First-principles data

crystal  symmetry  case  method  remark  result
H2O2-induced oxidation in water of the Si–Ge linkage in a Si(OH)3–Ge(GeH3)3 cluster representing SiGe  -  alternative path (not the lowest found) via multi-step oxidation, 3 extra explicit waters, 1 M etchant  ωB97M-V/SMD//B3LYP-D4  this method missed its lab check; probably too high, as this functional overestimates saddles with a long O-O bond; ωB97M-V's barriers for Ge and SiGe are far above those from measured etch rates  Gibbs free energy barrier at 25 °C (largest rise from the reactants or any preceding minimum) 103.3 kJ mol⁻¹
reaction CH2C(O)CHCHCHCH* + O* → CH2C(O)CHCHCHC* + OH* on the Pt(111) surface  -  -  rev-vdW-DF2  not checked against measurements  reaction energy E_rxn, non-interacting separate adsorbates 0.16 eV
cubic Sc2O3  Ia-3, No. 206  Co_Sc defect, substitutional site 8a, coordination number 6 with O ligands, mean bond length at the site 2.12 Å  DFT-HSE06  a charge may not be stable; a further charge may be stable; this method missed its lab check  lower end of the stable charge-state range -2 e
gaseous As(iPr)Cl2  -  name: dichloro(isopropyl)arsine  binary-encounter-Bethe (BEB) theory on G0W0 levels//ωB97X-D3(BJ)  not checked against measurements  Maxwell-averaged electron ionisation rate coefficient ⟨σv⟩ at T_e = 2 eV 4.3e-16 m³/s; Maxwell-averaged electron ionisation rate coefficient ⟨σv⟩ at T_e = 3 eV 3.8e-15 m³/s; Maxwell-averaged electron ionisation rate coefficient ⟨σv⟩ at T_e = 5 eV 2.6e-14 m³/s; Maxwell-averaged electron ionisation rate coefficient ⟨σv⟩ at T_e = 10 eV 1.4e-13 m³/s